At the DFT-PBEsol level, rhombohedral NiInF6 (space group R-3) (spin polarisation off) shows a density of electronic states g(E) within roughly 0.4 eV on either side of the Fermi level of 0.574 states/eV per atom and a ΔE relative to the ferromagnetic (FM) start of 204.4 meV per Ni atom. According to PET-OMat-S+D3(BJ) (machine-learned potential), CsHgGaF6 (space group P312) has a V/N of 20 Å3/atom.